First-principles data

gaseous Hf(NH2)2(NMe2), name: diamido(dimethylamido)hafnium | ωB97M-V//ωB97X-D3(BJ) | Hf 5d character of the excess-electron orbital in the relaxed anion 42 % | Hf 6s character of the excess-electron orbital in the relaxed anion 40 % | added-electron orbital character not attributable to occupied free-atom shells (geometry-optimized anion) 11 % | rms radius of the added electron's orbital at the anion equilibrium geometry 2.5 Å